Calculated properties

formula, symmetry, system, functional, remark, result
monoclinic (P21/c) HfO2, -, "clamped to the polar phase's (001) plane at -1% biaxial strain, in its own lowest orientation", GGA-PBEsol, not checked against measurements, computed VBM–CBM gap 4.02 eV
wz-GaN with a cation-site Y concentration of 33.3%, -, "(0001) film at +3% biaxial strain, one quasi-random Ga32Y16N48 cell", DFT-LDA, the same calculation in HSE06 missed its lab check, computed VBM–CBM gap (counting any defect levels) 1.65 eV
WOCl3, P4_2/mnm, -, RPBE//rev-vdW-DF2, has imaginary modes; on a k-mesh that can miss the band edges, computed VBM–CBM gap 0.24 eV
Dy-doped rutile TiO2 with 2 Dy replacing Ti and 1 O vacancy per 16 formula units, -, "lowest arrangement found, stress-free, space group P1", DD-PBE0 on r2SCAN+rVV10 geometries, not checked against measurements; the rutile cell is partly reconstructed; the rutile cell can't hold a distortion that may lower it; 4f levels left out, computed VBM–CBM gap 3.55 eV
"layered hexagonal phase of ZnO with a calcium cation fraction of 33.3%, constrained to stay flat", -, "stress-free, one quasi-random Zn32Ca16O48 cell", r²SCAN, the same calculation in HSE06 missed its lab check, computed VBM–CBM gap (counting any defect levels) 2.09 eV
t-phase Hf0.5Zr0.5O2 (P42/nmc) with 6.25% Al (cation-site basis) and 1.56% compensating O vacancies (O-site basis), -, "clamped to the polar phase's (001) plane at -1% biaxial strain, in its own lowest orientation, one quasi-random Hf15Zr15Al2O63 cell", GGA-PBEsol, not checked against measurements, computed VBM–CBM gap (counting any defect levels) 4.08 eV
"SrTiO3 (perovskite, 8 f.u. cell, 4 Ba in place of Sr)", -, "one quasi-random cell, (001) film at +3% biaxial strain, space group Ama2", DD-PBE0 on r2SCAN+rVV10 geometries, not checked against measurements; for one orientation of the dopants, computed VBM–CBM gap 3.96 eV
polar o-HfO2 with 12.5% of the cations replaced by Sc and 3.12% of the O sites left vacant as compensation, -, "stress-free, one quasi-random Hf28Sc4O62 cell", r²SCAN, not checked against measurements, computed VBM–CBM gap (counting any defect levels) 4.36 eV